MACE-MPA-0 (machine-learned potential) gives SnAuAgIn (I4̄m2) a lowest optical phonon frequency at Γ (imaginary shown as negative) of 33.65 cm^-1.

PET-OMat-S (machine-learned potential) predicts that MgLaNi₂Ge₂ (P3̄m1) has a lowest optical phonon frequency at Γ (imaginary shown as negative) of 79.63 cm^-1.